First-principles data

Formula; Space group; Case; Functional; Result
hexagonal Al₂NSn; P6₃/mmc; in the Sc₂SnN lattice; r²SCAN; electronic density of states near the Fermi level (within about 0.2 eV) 0.461 states/eV per atom
RePtS3Se; P3m1; -; DFT-LDA; magnetization M 0.11 μ_B/atom
Ba2Bi2O5; Ima2; -4.5% biaxial strain in the (001) plane; HSE; "lattice constant a 15.29 Å; b 6.284 Å; c 7.009 Å; calculated density 7.621 g/cc; mean NN distance 2.169 Å; d_min(Bi–first shell) 2.030 Å"
Mo2Ru; P-3m1; -; r²SCAN; average volume per atom 15.0 Å³ per atom